Relaxed structures from a DFT study of Be on Hf's site in HfZrO4 (P-1)

They can include metastable forms and reference structures, such as a clean host or a free molecule. Learned potentials proposed many of the starting structures, and made any amorphous part.

A periodic cell (BeHf23O96Zr24, charge -2), relaxed in r2SCAN:
144
Lattice="4.2063 -10.4216 -5.2528 -4.2767 -10.3946 5.2606 -6.9153 -0.0147 -10.4522" pbc="T T T"
Zr -3.541 -10.567 -14.187
O -2.621 -9.193 -12.824
O -4.358 -11.339 -12.26
O -4.389 -6.16 -12.27
Zr -0.947 -10.154 -12.023
Hf -3.162 -12.798 -11.559
Hf -3.108 -7.612 -11.583
O -4.872 -8.682 -11.253
O -4.864 -13.897 -11.244
O -6.716 -11.683 -10.55
O -1.586 -11.692 -10.588
O -6.71 -6.492 -10.563
O -6.634 -1.313 -10.56
O -2.018 -9.13 -10.311
O -3.884 -6.947 -9.657
O -3.896 -12.158 -9.641
Hf -5.625 -13.231 -9.351
Hf -5.594 -8.027 -9.38
Hf -0.463 -8.032 -9.366
Hf -5.594 -2.823 -9.361
Zr -7.804 -15.906 -8.914
Zr -2.755 -15.877 -8.946
Zr -7.848 -10.628 -8.904
Zr -2.695 -10.638 -8.944
Zr -7.831 -5.427 -8.928
Zr -2.684 -5.447 -8.938
O -4.469 -14.774 -8.67
O 0.7 -9.553 -8.67
O -4.426 -9.538 -8.654
O -4.415 -4.338 -8.653
O -1.123 -11.779 -7.967
O -6.232 -6.555 -7.964
O -6.248 -11.747 -7.944
O -1.102 -6.574 -7.945
O -6.211 -1.372 -7.949
O -6.35 -16.882 -7.801
O -1.633 -14.268 -7.73
O -6.757 -14.224 -7.709
O -1.604 -9.063 -7.713
O -6.723 -9.048 -7.715
O -6.729 -3.855 -7.711
O -3.435 -16.482 -7.009
O -8.563 -11.294 -6.996
O -3.418 -11.285 -7.013
O 1.705 -11.293 -7.043
O -8.545 -6.094 -6.995
O -3.409 -6.088 -7.017
Zr -5.214 -15.44 -6.744
Zr -5.15 -10.195 -6.734
Zr -0.018 -10.185 -6.744
Zr -5.137 -4.976 -6.74
Hf -2.284 -18.006 -6.317
Hf -7.397 -12.796 -6.297
Hf -2.268 -12.814 -6.309
Hf -7.343 -7.577 -6.334
Hf -2.236 -7.598 -6.307
O 1.127 -8.65 -6.055
O -3.989 -19.079 -6.01
O -9.103 -13.887 -5.995
O -3.985 -13.871 -6.029
O -3.957 -8.671 -6.028
O -3.942 -3.468 -6.027
O -9.009 -8.731 -5.904
O -0.71 -16.895 -5.357
O -5.786 -6.488 -5.356
O -5.816 -16.904 -5.272
O -5.818 -11.701 -5.327
O -0.69 -11.69 -5.342
O -0.684 -6.479 -5.337
O -6.305 -14.351 -5.092
O -1.16 -14.333 -5.107
O -6.259 -9.151 -5.098
O -1.171 -9.136 -5.101
O -6.267 -3.936 -5.095
O -1.129 -3.925 -5.109
O -3.017 -17.356 -4.411
O -8.134 -12.163 -4.386
O -3.013 -12.152 -4.409
O 2.137 -12.135 -4.439
Be -8.887 -8.347 -4.366
O -8.028 -7.059 -4.368
O 2.107 -6.957 -4.427
O -2.999 -6.943 -4.41
O -2.98 -1.742 -4.418
Hf -4.731 -13.238 -4.136
Hf 0.43 -13.213 -4.144
Hf -4.717 -8.024 -4.127
Hf 0.416 -8.026 -4.142
Hf -4.709 -2.813 -4.132
Zr -1.826 -15.844 -3.692
Zr -6.948 -10.649 -3.675
Zr -1.813 -10.637 -3.699
Zr -1.803 -5.421 -3.703
O -3.561 -14.737 -3.417
O 1.572 -14.736 -3.441
O -8.657 -9.517 -3.399
O -3.546 -9.533 -3.419
O 1.566 -9.545 -3.443
O -3.534 -4.322 -3.422
O -0.241 -16.965 -2.751
O -5.354 -11.768 -2.707
O -0.239 -11.771 -2.725
O -5.346 -6.557 -2.722
O -0.241 -6.564 -2.731
O -0.75 -19.444 -2.537
O -5.866 -14.253 -2.468
O -0.737 -14.254 -2.482
O -0.73 -9.055 -2.485
O -5.845 -9.049 -2.475
O -0.708 -3.841 -2.495
O -2.567 -16.492 -1.794
O -7.673 -11.284 -1.774
O -2.539 -11.281 -1.782
O -2.533 -6.076 -1.783
Zr -4.268 -15.389 -1.492
Zr 0.827 -15.389 -1.491
Zr -4.267 -10.183 -1.498
Zr 0.879 -10.187 -1.52
Zr -4.256 -4.968 -1.5
Zr 0.894 -4.984 -1.535
Hf -6.502 -12.783 -1.055
Hf -1.358 -12.792 -1.064
Hf -1.352 -7.588 -1.077
Hf -1.321 -2.367 -1.065
Hf -1.346 -18.01 -1.03
O -3.085 -13.861 -0.781
O -3.068 -8.674 -0.782
O -3.048 -3.453 -0.795
O 0.06 -16.77 -0.171
O -4.934 -11.675 -0.086
O -0.452 -19.628 -0.001
O -0.279 -14.274 0.146
O -5.394 -9.123 0.13
O -0.274 -9.117 0.131
O -0.243 -3.922 0.122
O -2.137 -12.108 0.822
O -2.111 -6.925 0.816
Hf -3.829 -13.223 1.127
Hf -3.832 -8.006 1.11
Zr -6.05 -10.618 1.557
O -2.659 -14.72 1.823
O -2.627 -9.469 1.871
O -4.468 -11.743 2.537
Zr -3.392 -10.131 3.786

A periodic cell (BeHf23O96Zr24), relaxed in r2SCAN with forces of up to 0.13 eV/Å left:
144
Lattice="4.2063 -10.4216 -5.2528 -4.2767 -10.3946 5.2606 -6.9153 -0.0147 -10.4522" pbc="T T T"
Zr -3.534 -10.579 -14.2
O -2.532 -9.22 -12.821
O -4.355 -11.353 -12.275
O -4.274 -6.134 -12.287
Zr -1.028 -10.245 -11.884
Hf -3.193 -12.825 -11.555
Hf -3.107 -7.646 -11.585
O -4.858 -13.948 -11.226
O -4.842 -8.7 -11.24
O -6.725 -11.709 -10.553
O -1.621 -11.701 -10.551
O -6.688 -6.504 -10.57
O -6.651 -1.349 -10.56
O -6.665 -16.96 -10.535
O -2.046 -9.145 -10.277
O -4.002 -17.15 -9.751
O -3.933 -12.144 -9.656
O -3.888 -6.949 -9.664
Hf -5.642 -13.235 -9.351
Hf -5.604 -8.021 -9.359
Hf -0.48 -8.023 -9.374
Hf -5.602 -2.826 -9.362
Be -5.451 -17.695 -9.335
Zr -2.699 -5.443 -8.954
Zr -7.822 -15.902 -8.933
Zr -2.731 -15.814 -8.93
Zr -2.734 -10.651 -8.9
Zr -7.858 -10.625 -8.888
Zr -7.829 -5.447 -8.935
O 0.678 -9.544 -8.694
O -4.431 -14.678 -8.602
O -4.448 -9.531 -8.627
O -4.404 -4.31 -8.641
O -6.202 -17.013 -8.004
O -1.137 -11.778 -7.956
O -1.115 -6.565 -7.973
O -6.272 -11.759 -7.935
O -6.234 -6.548 -7.939
O -6.191 -1.366 -7.936
O -6.766 -14.267 -7.709
O -1.613 -14.259 -7.707
O -1.615 -9.059 -7.703
O -6.753 -9.04 -7.668
O -6.737 -3.859 -7.709
O 1.683 -11.315 -7.075
O -8.605 -6.198 -7.077
O -3.451 -16.493 -7.031
O -8.614 -11.348 -7.033
O -3.446 -11.3 -7.003
O -3.415 -6.079 -7.022
Zr -0.028 -10.187 -6.751
Zr -5.186 -15.401 -6.74
Zr -5.163 -10.168 -6.726
Zr -5.137 -4.973 -6.744
Hf -2.306 -18.011 -6.321
Hf -7.412 -12.799 -6.307
Hf -2.254 -12.808 -6.294
Hf -2.239 -7.59 -6.31
Hf -7.362 -7.548 -6.248
O -4.045 -19.088 -6.085
O 1.12 -8.646 -6.071
O -9.083 -13.914 -5.972
O -3.969 -13.896 -5.998
O -3.965 -8.663 -6.014
O -3.959 -3.435 -6.042
O -8.942 -8.915 -5.706
O -5.848 -16.902 -5.337
O -0.718 -16.9 -5.342
O -5.828 -11.686 -5.323
O -0.691 -11.688 -5.337
O -5.813 -6.488 -5.326
O -0.684 -6.469 -5.345
O -6.303 -14.332 -5.089
O -1.159 -14.334 -5.095
O -6.273 -9.116 -5.066
O -1.166 -9.128 -5.095
O -6.251 -3.915 -5.088
O -1.155 -3.898 -5.121
O 2.128 -6.942 -4.463
O -3.025 -1.688 -4.482
O -3.042 -17.359 -4.43
O -8.185 -12.057 -4.426
O -3.023 -12.143 -4.409
O 2.129 -12.128 -4.445
O -2.998 -6.925 -4.418
O -9.243 -8.956 -4.238
Hf -4.72 -13.25 -4.13
Hf 0.427 -13.22 -4.128
Hf -4.699 -8.002 -4.112
Hf 0.422 -8.03 -4.149
Hf -4.698 -2.816 -4.113
Zr -1.833 -15.847 -3.688
Zr -6.884 -10.651 -3.737
Zr -1.813 -10.635 -3.698
Zr -1.791 -5.417 -3.707
O -3.561 -14.74 -3.41
O 1.587 -14.726 -3.41
O -3.55 -9.517 -3.402
O 1.6 -9.515 -3.426
O -3.519 -4.305 -3.415
O -0.251 -16.973 -2.72
O -0.242 -11.768 -2.723
O -5.399 -11.742 -2.742
O -5.353 -6.556 -2.709
O -0.211 -6.563 -2.735
O -0.768 -19.454 -2.577
O -0.728 -14.264 -2.479
O -5.866 -14.231 -2.471
O -5.887 -9.052 -2.489
O -0.718 -9.062 -2.485
O -0.688 -3.846 -2.495
O -7.739 -11.192 -1.893
O -2.56 -16.487 -1.787
O -2.562 -11.303 -1.801
O -2.532 -6.098 -1.808
Zr -4.277 -15.383 -1.492
Zr 0.838 -15.424 -1.505
Zr -4.265 -10.171 -1.496
Zr 0.882 -10.192 -1.516
Zr -4.249 -4.982 -1.487
Zr 0.909 -4.986 -1.534
Hf -1.358 -18.037 -1.052
Hf -6.537 -12.757 -1.084
Hf -1.368 -12.791 -1.075
Hf -1.341 -7.591 -1.082
Hf -1.346 -2.384 -1.065
O -3.086 -13.872 -0.772
O -3.042 -3.477 -0.774
O -3.042 -8.713 -0.746
O -0.547 -19.689 -0.079
O -4.96 -11.671 -0.112
O -0.283 -14.35 0.128
O -5.398 -9.114 0.111
O -0.257 -9.122 0.141
O -0.235 -3.936 0.115
O -2.161 -12.08 0.799
O -2.126 -6.899 0.769
Hf -3.837 -13.222 1.112
Hf -3.827 -8.002 1.11
Zr -6.072 -10.603 1.535
O -2.649 -14.716 1.826
O -2.584 -9.387 1.98
O -4.482 -11.735 2.523
Zr -3.46 -10.201 3.764

A periodic cell (BeHf23O96Zr24, charge +2), relaxed in r2SCAN with forces of up to 0.18 eV/Å left:
144
Lattice="4.2063 -10.4216 -5.2528 -4.2767 -10.3946 5.2606 -6.9153 -0.0147 -10.4522" pbc="T T T"
Zr -3.63 -10.647 -14.171
O -2.511 -9.118 -12.955
O -4.33 -11.296 -12.251
O -4.323 -6.066 -12.251
Zr -0.956 -10.209 -11.972
Hf -3.17 -12.805 -11.552
Hf -3.165 -7.596 -11.573
O -4.877 -13.879 -11.269
O -4.868 -8.682 -11.269
O -6.72 -11.69 -10.55
O -1.581 -11.668 -10.588
O -6.701 -6.487 -10.557
O -6.707 -1.266 -10.546
O -2.05 -9.135 -10.354
O -3.888 -6.942 -9.666
O -3.888 -12.184 -9.631
Hf -5.635 -13.226 -9.38
Hf -5.586 -8.033 -9.403
Hf -0.486 -8.026 -9.402
Hf -5.582 -2.808 -9.365
Be -6.458 -18.525 -8.972
Zr -7.887 -15.836 -8.965
Zr -2.7 -5.427 -8.96
Zr -7.867 -10.63 -8.905
Zr -2.698 -10.637 -8.943
Zr -7.829 -5.409 -8.923
Zr -2.62 -15.669 -8.844
O -4.482 -14.864 -8.763
O -4.432 -9.552 -8.668
O 0.699 -9.506 -8.664
O -4.43 -4.317 -8.64
O -6.431 -17.133 -8.065
O -1.125 -11.788 -7.963
O -1.142 -6.565 -7.995
O -6.222 -1.359 -7.952
O -6.294 -11.768 -7.949
O -6.212 -6.564 -7.942
O -6.729 -14.286 -7.728
O -1.637 -14.275 -7.722
O -6.708 -9.055 -7.741
O -1.623 -9.061 -7.734
O -6.733 -3.857 -7.699
O -3.524 -16.634 -7.204
O 1.68 -11.312 -7.062
O -8.589 -11.257 -6.971
O -3.423 -11.292 -7.016
O -3.452 -6.079 -7.026
O -8.55 -6.16 -6.927
Zr -5.199 -15.446 -6.793
Zr -5.127 -10.207 -6.756
Zr -0.035 -10.178 -6.748
Zr -5.13 -4.938 -6.741
Hf -7.255 -7.613 -6.436
Hf -2.284 -18.021 -6.323
Hf -7.407 -12.807 -6.307
Hf -2.26 -12.796 -6.29
Hf -2.26 -7.587 -6.331
O -3.965 -13.962 -6.07
O -3.995 -19.123 -6.039
O -9.126 -13.85 -6.005
O 1.159 -8.699 -6.016
O -4.015 -8.631 -6.037
O -3.933 -3.433 -6.05
O -8.957 -8.692 -5.738
O -5.856 -16.898 -5.385
O -0.71 -6.477 -5.359
O -0.715 -16.899 -5.348
O -5.788 -11.709 -5.35
O -0.696 -11.688 -5.337
O -6.073 -6.478 -5.226
O -6.31 -14.344 -5.118
O -1.168 -14.336 -5.115
O -6.297 -9.125 -5.108
O -1.195 -9.124 -5.118
O -6.22 -3.872 -5.098
O -1.157 -3.9 -5.13
O -3.077 -17.306 -4.492
O -2.984 -1.674 -4.472
O -3.032 -12.155 -4.442
O -8.118 -12.142 -4.41
O 2.101 -12.148 -4.437
O -3.047 -6.902 -4.439
O 2.071 -6.925 -4.44
O -8.958 -8.348 -4.304
Hf -4.725 -13.273 -4.151
Hf 0.395 -13.232 -4.129
Hf -4.709 -8.019 -4.107
Hf 0.388 -8.026 -4.145
Hf -4.648 -2.764 -4.143
Zr -1.841 -15.846 -3.709
Zr -6.818 -10.688 -3.736
Zr -1.822 -10.636 -3.707
Zr -1.805 -5.411 -3.721
O -8.639 -9.532 -3.557
O -3.561 -14.733 -3.417
O 1.577 -14.747 -3.427
O -3.554 -9.514 -3.418
O 1.572 -9.522 -3.422
O -3.539 -4.3 -3.414
O -0.267 -16.974 -2.749
O -5.331 -11.781 -2.722
O -0.242 -11.766 -2.724
O -5.331 -6.545 -2.697
O -0.235 -6.548 -2.734
O -0.745 -14.259 -2.491
O -5.879 -14.247 -2.492
O -5.849 -9.058 -2.482
O -0.738 -9.052 -2.494
O -0.728 -3.821 -2.505
O -0.763 -19.477 -2.442
O -7.696 -11.244 -1.869
O -2.604 -16.517 -1.822
O -2.552 -11.286 -1.806
O -2.531 -6.094 -1.8
Zr -4.294 -15.376 -1.502
Zr 0.822 -15.387 -1.499
Zr -4.245 -10.17 -1.479
Zr 0.841 -10.189 -1.518
Zr -4.212 -4.992 -1.472
Zr 0.873 -4.968 -1.532
Hf -1.4 -17.971 -1.051
Hf -6.496 -12.756 -1.088
Hf -1.375 -12.79 -1.076
Hf -1.341 -7.584 -1.074
Hf -1.355 -2.382 -1.076
O -3.092 -13.869 -0.774
O -3.047 -3.47 -0.774
O -3.035 -8.704 -0.725
O 0.039 -16.762 -0.181
O -4.941 -11.651 -0.088
O -0.296 -14.261 0.129
O -0.27 -9.121 0.126
O -0.242 -3.909 0.128
O -0.277 -19.424 0.235
O -5.383 -9.094 0.162
O -2.175 -12.057 0.809
O -2.113 -6.89 0.811
Hf -3.861 -13.198 1.109
Hf -3.809 -7.984 1.133
Zr -6.058 -10.578 1.566
O -2.687 -14.683 1.825
O -2.569 -9.349 2.033
O -4.454 -11.707 2.555
Zr -3.443 -10.184 3.796

A periodic cell (BeHf23O96Zr24, charge +1, atomic moments summing to 0.9 μB), relaxed in r2SCAN with forces of up to 0.29 eV/Å left:
144
Lattice="4.2063 -10.4216 -5.2528 -4.2767 -10.3946 5.2606 -6.9153 -0.0147 -10.4522" pbc="T T T"
Zr -3.56 -10.614 -14.171
O -2.497 -9.218 -12.842
O -4.351 -11.348 -12.273
O -4.287 -6.126 -12.287
Zr -1.026 -10.259 -11.866
Hf -3.112 -7.646 -11.602
Hf -3.191 -12.832 -11.548
O -4.866 -13.931 -11.232
O -4.839 -8.701 -11.246
O -6.73 -11.701 -10.554
O -6.693 -6.499 -10.567
O -6.676 -1.342 -10.561
O -6.663 -16.911 -10.544
O -1.625 -11.709 -10.541
O -2.056 -9.148 -10.282
O -4.009 -17.202 -9.74
O -3.936 -12.147 -9.65
O -3.891 -6.949 -9.675
Be -5.549 -17.501 -9.427
Hf -5.648 -13.227 -9.352
Hf -5.603 -8.018 -9.369
Hf -0.492 -8.023 -9.381
Hf -5.596 -2.819 -9.366
Zr -2.704 -5.445 -8.961
Zr -7.857 -15.861 -8.928
Zr -2.737 -15.82 -8.926
Zr -7.859 -10.625 -8.907
Zr -2.74 -10.65 -8.896
Zr -7.832 -5.439 -8.937
O 0.664 -9.546 -8.696
O -4.449 -14.701 -8.625
O -4.459 -9.531 -8.626
O -4.402 -4.3 -8.643
O -6.229 -16.971 -8.025
O -1.141 -11.782 -7.952
O -1.121 -6.569 -7.98
O -6.281 -11.749 -7.934
O -6.233 -6.546 -7.938
O -6.19 -1.365 -7.934
O -1.625 -14.268 -7.716
O -6.773 -14.249 -7.714
O -1.621 -9.06 -7.702
O -6.772 -9.032 -7.67
O -6.737 -3.854 -7.712
O 1.685 -11.314 -7.074
O -8.595 -6.169 -7.065
O -3.459 -16.497 -7.035
O -8.625 -11.339 -7.042
O -3.452 -11.296 -7
O -3.422 -6.082 -7.028
Zr -0.032 -10.19 -6.751
Zr -5.196 -15.402 -6.747
Zr -5.171 -10.171 -6.732
Zr -5.134 -4.964 -6.747
Hf -2.313 -18.016 -6.321
Hf -7.413 -12.792 -6.306
Hf -2.258 -12.809 -6.3
Hf -2.25 -7.593 -6.313
Hf -7.334 -7.522 -6.278
O -4.046 -19.098 -6.092
O 1.16 -8.672 -6.057
O -9.087 -13.9 -5.973
O -3.97 -13.903 -6.012
O -3.985 -8.661 -6.014
O -3.965 -3.437 -6.039
O -9 -8.876 -5.793
O -5.854 -16.909 -5.353
O -0.686 -6.478 -5.351
O -0.722 -16.904 -5.345
O -5.804 -11.705 -5.326
O -0.694 -11.688 -5.34
O -5.817 -6.483 -5.324
O -6.309 -14.335 -5.097
O -1.17 -14.341 -5.105
O -6.311 -9.128 -5.061
O -1.156 -9.127 -5.102
O -6.262 -3.92 -5.09
O -1.164 -3.906 -5.128
O -9.513 -8.811 -4.47
O 2.13 -6.93 -4.472
O -3.034 -1.695 -4.481
O -3.047 -17.368 -4.434
O -3.015 -12.156 -4.409
O 2.115 -12.132 -4.442
O -8.187 -12.02 -4.434
O -3.004 -6.935 -4.417
Hf -4.706 -13.274 -4.14
Hf 0.403 -13.219 -4.135
Hf -4.705 -8.008 -4.113
Hf 0.423 -8.027 -4.149
Hf -4.707 -2.823 -4.109
Zr -1.836 -15.853 -3.702
Zr -6.799 -10.701 -3.717
Zr -1.817 -10.634 -3.703
Zr -1.798 -5.422 -3.708
O -3.565 -14.761 -3.418
O 1.581 -14.721 -3.422
O -3.563 -9.53 -3.411
O 1.609 -9.509 -3.421
O -3.527 -4.314 -3.419
O -0.253 -16.976 -2.719
O -5.359 -11.774 -2.73
O -0.244 -11.765 -2.724
O -5.362 -6.568 -2.71
O -0.211 -6.56 -2.736
O -0.788 -19.463 -2.551
O -0.739 -14.26 -2.492
O -5.872 -14.242 -2.476
O -5.889 -9.069 -2.487
O -0.717 -9.059 -2.491
O -0.7 -3.845 -2.498
O -7.728 -11.204 -1.902
O -2.565 -16.492 -1.792
O -2.556 -11.291 -1.797
O -2.534 -6.095 -1.806
Zr -4.291 -15.389 -1.497
Zr 0.835 -15.389 -1.525
Zr -4.254 -10.17 -1.485
Zr 0.872 -10.188 -1.516
Zr -4.257 -4.99 -1.493
Zr 0.897 -4.981 -1.527
Hf -1.37 -18.006 -1.062
Hf -6.537 -12.772 -1.078
Hf -1.376 -12.789 -1.078
Hf -1.344 -7.587 -1.084
Hf -1.366 -2.4 -1.064
O -3.095 -13.875 -0.782
O -3.049 -8.698 -0.758
O -3.059 -3.478 -0.778
O -4.969 -11.672 -0.11
O -0.458 -19.648 -0.036
O -0.293 -14.329 0.12
O -5.4 -9.114 0.119
O -0.258 -9.119 0.134
O -0.237 -3.93 0.115
O -2.168 -12.084 0.795
O -2.127 -6.904 0.778
Hf -3.849 -13.222 1.097
Hf -3.831 -7.998 1.107
Zr -6.097 -10.602 1.524
O -2.665 -14.703 1.83
O -2.614 -9.419 1.938
O -4.492 -11.741 2.512
Zr -3.492 -10.261 3.696

A periodic cell (BeHf11O48Zr12), relaxed in r2SCAN with forces of up to 0.45 eV/Å left:
72
Lattice="-6.0065 5.1987 -5.2178 -6.0416 -5.2094 -5.2139 -3.3502 0.0228 10.493" pbc="T T T"
O -8.52 -0.879 -6.993
Zr -10.182 0.224 -6.734
Hf -7.332 2.832 -6.319
Hf -7.274 -2.385 -6.243
O -9.048 1.75 -6.001
O -10.94 -1.247 -5.307
O -6.482 -4.027 -5.214
O -11.387 1.307 -5.069
O -6.284 1.368 -5.085
O -8.167 -1.707 -4.398
O -8.121 3.494 -4.426
Hf -9.866 -2.771 -4.084
Hf -9.834 2.422 -4.13
Zr -6.991 -0.186 -3.77
Zr -12.068 -0.198 -3.643
O -8.669 0.887 -3.442
O -5.353 -2.503 -2.948
O -10.458 -1.321 -2.679
O -5.339 3.864 -2.723
O -5.796 1.308 -2.474
O -5.936 -3.815 -2.448
O -10.927 1.376 -2.437
O -7.496 -0.841 -1.826
O -2.508 -0.84 -1.77
O -7.613 4.385 -1.784
O -12.778 -0.858 -1.735
Zr -9.353 0.239 -1.478
Zr -4.144 0.345 -1.441
Hf -6.455 2.859 -1.075
Hf -6.531 -2.399 -0.969
O -8.165 1.762 -0.798
O -3.071 1.84 -0.798
O -8.219 -3.468 -0.736
O -4.923 -1.232 -0.18
O -10.013 -1.272 -0.085
O -10.468 1.268 0.152
O -5.375 1.331 0.158
O -7.227 3.517 0.815
O -12.329 -1.757 0.884
O -7.247 -1.706 0.852
Hf -8.938 2.418 1.119
Hf -8.99 -2.812 1.155
Zr -0.917 -0.194 1.442
Zr -6.046 -0.175 1.545
Zr -11.158 -0.21 1.579
O -7.756 0.92 1.822
O -2.671 0.896 1.791
O -7.735 -4.236 1.909
O -12.882 0.87 1.869
O -9.561 -1.335 2.547
O -4.467 -1.323 2.481
O -9.562 3.876 2.531
O -10.086 -3.811 2.742
O -10.064 1.384 2.776
O -4.957 1.394 2.765
O -6.759 -0.855 3.484
Zr -3.369 0.229 3.712
Zr -8.513 -4.906 3.815
Zr -8.492 0.263 3.767
Hf -5.623 -2.378 4.19
Hf -5.576 2.842 4.184
O -7.288 1.766 4.481
O -7.306 -3.465 4.643
O -4.021 -1.276 5.105
O -9.26 -1.09 5.138
O -9.095 3.932 5.156
O -4.49 1.279 5.369
O -6.256 -1.83 6.152
Be -7.301 -3.019 6.286
Hf -8.043 2.422 6.37
Zr -5.155 -0.231 6.773
O -6.911 0.838 7.061

A periodic cell (BeHf11O48Zr12, charge +1, atomic moments summing to 0.9 μB), relaxed in r2SCAN with forces of up to 0.96 eV/Å left:
72
Lattice="-6.0065 5.1987 -5.2178 -6.0416 -5.2094 -5.2139 -3.3502 0.0228 10.493" pbc="T T T"
O -8.544 -0.885 -7.099
Zr -10.265 0.193 -6.673
Hf -7.304 2.827 -6.311
Hf -7.327 -2.338 -6.247
O -9.022 1.71 -6.038
O -10.937 -1.284 -5.323
O -11.356 1.279 -5.086
O -6.219 1.394 -5.092
O -6.217 -3.762 -4.954
O -8.105 3.552 -4.484
O -8.171 -1.685 -4.434
Hf -9.773 2.405 -4.167
Hf -9.831 -2.82 -4.127
Be -5.379 -2.886 -3.715
Zr -12.053 -0.22 -3.686
Zr -6.893 -0.194 -3.739
O -8.601 0.935 -3.411
O -5.46 -1.47 -2.812
O -10.455 -1.347 -2.714
O -5.309 3.86 -2.718
O -5.768 1.348 -2.49
O -10.915 1.365 -2.53
O -5.799 -3.891 -2.439
O -2.552 -0.975 -1.954
O -7.623 -0.837 -1.76
O -7.646 4.323 -1.786
O -12.723 -0.827 -1.745
Zr -9.326 0.232 -1.522
Zr -4.224 0.203 -1.546
Zr -14.418 0.293 -1.386
Hf -6.448 -2.369 -1.084
Hf -6.463 2.813 -1.081
O -8.156 -3.456 -0.785
O -3.01 1.679 -0.806
O -8.214 1.8 -0.787
O -9.955 -1.263 -0.089
O -4.875 -1.259 -0.146
O -10.515 1.287 0.126
O -5.368 1.291 0.127
O -12.31 -1.678 0.843
O -7.222 3.481 0.819
O -7.147 -1.743 0.855
Hf -8.848 -2.793 1.11
Hf -8.928 2.409 1.134
Zr -10.985 -0.266 1.539
Zr -6.007 -0.181 1.547
Zr -0.874 -0.171 1.519
O -7.792 -4.355 1.813
O -12.796 0.917 1.794
O -7.758 0.874 1.799
O -2.61 0.924 1.853
O -9.508 -1.366 2.526
O -4.404 -1.343 2.505
O -9.5 3.879 2.582
O -10.058 -3.839 2.835
O -10.045 1.37 2.758
O -4.917 1.373 2.758
O -6.676 -0.805 3.542
Zr -3.34 0.251 3.731
Zr -8.426 0.272 3.778
Hf -5.532 -2.442 4.033
Hf -5.527 2.859 4.16
O -7.231 -3.377 4.27
O -7.261 1.828 4.442
O -9.262 -1.078 5.084
O -9.098 4.032 5.184
O -4.275 -1.272 5.268
O -4.415 1.346 5.381
Hf -7.995 2.448 6.351
O -7.053 -3.011 6.525
Zr -4.991 -0.037 6.89
O -6.848 0.831 6.974

A periodic cell (BeHf11O48Zr12, charge +1, atomic moments summing to 0.9 μB), relaxed in r2SCAN with forces of up to 0.83 eV/Å left:
72
Lattice="-6.0065 5.1987 -5.2178 -6.0416 -5.2094 -5.2139 -3.3502 0.0228 10.493" pbc="T T T"
O -8.554 -0.858 -7.101
Zr -10.305 0.225 -6.665
Hf -7.37 -2.349 -6.278
Hf -7.317 2.825 -6.295
O -9.028 1.715 -6.023
O -10.947 -1.273 -5.314
O -6.225 1.317 -5.1
O -6.201 -3.759 -4.992
O -11.345 1.293 -5.038
O -8.168 -1.672 -4.463
O -8.091 3.551 -4.469
Be -5.31 -2.474 -4.232
Hf -9.836 -2.819 -4.121
Hf -9.759 2.415 -4.147
Zr -12.054 -0.217 -3.672
Zr -6.912 -0.204 -3.695
O -8.598 0.938 -3.381
O -5.461 -1.5 -2.825
O -10.451 -1.353 -2.701
O -5.303 3.84 -2.711
O -5.778 1.336 -2.483
O -10.907 1.356 -2.501
O -5.894 -4.007 -2.315
O -2.552 -0.975 -1.946
O -7.626 -0.857 -1.758
O -7.68 4.287 -1.783
O -12.722 -0.821 -1.728
Zr -9.329 0.226 -1.497
Zr -4.234 0.186 -1.543
Zr -14.44 0.272 -1.396
Hf -6.44 -2.414 -1.105
Hf -6.468 2.816 -1.073
O -8.184 -3.447 -0.774
O -3.017 1.687 -0.823
O -8.2 1.77 -0.754
O -4.882 -1.267 -0.15
O -9.972 -1.258 -0.061
O -10.517 1.291 0.137
O -5.357 1.286 0.134
O -7.214 3.468 0.837
O -12.327 -1.684 0.859
O -7.155 -1.75 0.865
Hf -8.857 -2.789 1.118
Hf -8.924 2.403 1.151
Zr -6.01 -0.191 1.546
Zr -0.837 -0.131 1.544
Zr -11.025 -0.243 1.55
O -7.814 -4.378 1.799
O -7.759 0.865 1.83
O -12.817 1.041 1.752
O -2.607 0.932 1.85
O -4.42 -1.347 2.511
O -9.531 -1.352 2.562
O -9.505 3.881 2.591
O -10.078 -3.837 2.82
O -10.042 1.372 2.767
O -4.922 1.372 2.759
O -6.669 -0.797 3.567
Zr -3.341 0.25 3.732
Zr -8.422 0.253 3.786
Hf -5.532 -2.449 4.048
O -7.258 -3.36 4.192
Hf -5.534 2.852 4.17
O -7.277 1.828 4.438
O -9.127 -1.232 5.18
O -9.098 4.012 5.193
O -4.259 -1.273 5.273
O -4.435 1.346 5.384
O -6.99 -2.908 6.388
Hf -8.009 2.434 6.354
Zr -5.001 -0.046 6.881
O -6.865 0.807 6.966
